First-principles data

Compound  Case  Functional  Remark  ⁶⁷Zn quadrupolar coupling constant C_Q [MHz]
low-density a-InGaZnO4 model with ρ = 5.24 g·cm⁻³  Zn atom (bonded to 5 O; 3.93 Å from the defect) at an O vacancy holding one H (charge +1; as H on metal; the missing O was bonded to 2 In, 1 Ga and 1 Zn; nearest metals Ga at 1.8 Å, Zn at 2.0 Å, In at 2.5 Å, In at 3.1 Å and In at 3.7 Å)  HSE06 on r2SCAN geometries  such values missed their lab check; a learned potential made the glass  5.8